First-principles data

An O atom (bonded to 1 In, 1 Ga and 1 Zn at 1.80 to 2.16 Å) in amorphous In-Ga-Zn oxide (In:Ga:Zn = 1:4:1) (defect-free, quenched sample 6) was studied in LAK on r2SCAN geometries (remark: such values missed their lab check; a learned potential made the glass), where its NQCC C_Q for ¹⁷O equals 4.13 MHz. Within LAK on r2SCAN geometries, an O atom (bonded to 3 In and 1 Zn; 3.84 Å from the defect) at interstitial H (charge -1; as a hydroxyl; nearest metals In at 2.6 Å, In at 2.7 Å, In at 2.7 Å, In at 2.7 Å and In at 2.7 Å) in non-crystalline In–Ga–Zn oxide with [In]:[Ga]:[Zn] = 4:1:1 (remark: such values missed their lab check; a learned potential made the glass; the structure isn't a minimum in HSE06; it may ionize in a larger cell; metals trap two of the electrons, and in HSE06 such forms are almost never as stable as charge +1) is found to have a NQCC C_Q for ¹⁷O of -0.56 MHz. SiH$_3$N(CH$_3$)$_2$(ads) → SiH$_2$N(CH$_3$)$_2$(ads) + H(ads) on WSi$_2$(112) (tetragonal, Si termination, F precoverage 14.5 nm⁻²) (1.24 nm² cell) was studied in optB88-vdW//rev-vdW-DF2 (remark: the same calculation in rev-vdW-DF2 missed its lab check on clean surfaces' barriers; the layer has a lower arrangement that the search missed; the surface itself rearranges; the layer rearranges into a higher form than its reference, and a lower one may exist; may include a further rebuilding of the surface; any barrier to entering the layer is left out), where its apparent activation barrier, referenced to the gas-phase reactant equals 0.17 eV. The $\mathrm{Lu_{Hf}}$–$\mathrm{In_{Hf}}$ pair in monoclinic hafnium dioxide (P2$_1$/c) (net spin 1 μB at charge -1 and 0 μB at charge -2, in a metastable form at charge -2) was studied in r²SCAN (remark: one charge is never the lowest (negative U); the pair isn't bound at some charges; from an extrapolated curve; such values missed their lab check), where its ΔE$_{rel}$ at q = -1, initial geometry q = -2 equals 0.47 eV and its mean number of phonons emitted (Huang–Rhys factor) on relaxing in charge state -1 from the charge -2 geometry equals 14. Within r²SCAN, GaAlAs$_2$ (space group P-4m2) with 12.5% of the Ga atoms replaced by Be (1.4×10²¹ cm⁻³) (ordered alloy, periodic array of neutral dopants, at the undoped r2SCAN lattice, no spin-orbit coupling) (remark: not checked against measurements) is found to have a Fermi velocity relative to that of the undoped band, corrected for supercell zone folding of 0.98, a band-unfolding weight on the Fermi surface of 97 %, a Be contribution to the band at the Fermi level of 1.7 % and a pre-doping band weight on the replaced atom at E$_F$ of 1.9 %. One Ne atom in HfAl$_2$O$_5$ in the amorphous state (at one cell's bottleneck, in a ring of 3 Al, 1 Hf and 4 O atoms, centred 2.01 Å from the nearest atom of the undisturbed glass, closest contact Ne to O 2.18 Å) was studied in rev-vdW-DF2 on r2SCAN+rVV10 geometries (remark: not checked against measurements; a learned potential made the glass; bonds of the glass change), where its activation energy of permeability (peak of the lowest-barrier path across the glass, gas-phase reference) equals 2.60 eV and its activation energy for diffusion, from the most stable site to the top of the easiest path through the glass equals 2.23 eV. Mo(100) with one Mo atom 1.4 Å below the surface replaced by H (H sits at the side of the vacancy, whose formation is included) was studied in BEEF-vdW on rescaled rev-vdW-DF2 geometries (remark: the same calculation in rev-vdW-DF2 missed its lab check on pure metals; metastable, as a structure with a displaced host atom lies over 1 eV lower), where its E$_f$(H_Mo) with μ_H = ½ E(H$_2$, g) and μ_Mo from bulk Mo equals 1.50 eV and its seg. energy (ref. like site at depth 4.6 Å, negative favors this site) equals -1.62 eV. The reaction HF(g) → HF(surface, split or whole) on F- and NH-bearing amorphous Si$_3$N$_4$, restructured, with 6.9 HF/nm² adsorbed (1.16 nm² cell) was studied in rev-vdW-DF2//r2SCAN+rVV10 (remark: not checked against measurements; a rebuilt layer, which a real surface needn't reach; its edge-sharing tetrahedra may be unusually reactive; one patch of a glass that a learned potential made), where its coverage-averaged reaction energy, 0 → this coverage equals -1.72 eV and its mean differential reaction energy over the coverage step from 5.2 per nm² to this coverage equals -1.38 eV. Within r²SCAN, Nb (niobium metal) (Im$\bar{3}$m) (in shear on (110) along [001], other stresses relaxed) is found to have an ε$_⊥$ (normal to the slip plane) at shear strain γ = 1.4% of -0.2 % and an ε$_⊥$ (normal to the slip plane) at shear strain γ = 2.4% of -0.5 %. The band of the Hf-O stretch of O bonded to Hf and two Zn (mixed with the symmetric Zn-O stretch of O bonded to Hf and two Zn; one mode per cell) at the reacting site before the step O-H* + O-HfCl3* → (O)2HfCl2* + HCl (earlier: HfCl4 binds at O-H and loses Cl as HCl) on a-InGaZnO$_4$ terminated by OH at an areal density of 6.9 nm⁻² (1.2 nm² cell) was studied in GGA-PBEsol (remark: such values missed their lab check in r2SCAN+rVV10; one small patch, and a learned potential made the glass), where its ω$_{harm}$ equals 701 1/cm. Within LAK on r2SCAN geometries, a Zn atom (bonded to 4 O; 3.97 Å from the defect) at an O vacancy (charge 0; the missing O was bonded to 4 In; nearest metals In at 1.8 Å, In at 1.9 Å, In at 1.9 Å, In at 3.6 Å and In at 3.7 Å) in amorphous In-Ga-Zn oxide (In:Ga:Zn = 5:1:3) (remark: such values missed their lab check; a learned potential made the glass) is found to have a C_Q (e²qQ/h) of ⁶⁷Zn of 15.4 MHz. An O atom (bonded to 2 Ga and 1 Zn; 2.35 Å from the defect) at an O vacancy with one H 3.3 Å away (charge -1; as H on metal; the missing O was bonded to 2 Ga and 1 Zn; the metals nearest to the vacant site are In at 1.5 Å, Ga at 1.8 Å, Zn at 2.1 Å, In at 3.2 Å and Ga at 3.3 Å) in non-crystalline In–Ga–Zn oxide with [In]:[Ga]:[Zn] = 1:2:1 was studied in r²SCAN (remark: such values missed their lab check; a learned potential made the glass; metals trap two of the electrons, and in HSE06 such forms are almost never as stable as charge +1), where its NQCC C_Q for ¹⁷O equals 5.40 MHz and its asymmetry η$_Q$ of the quadrupole coupling tensor equals 0.55.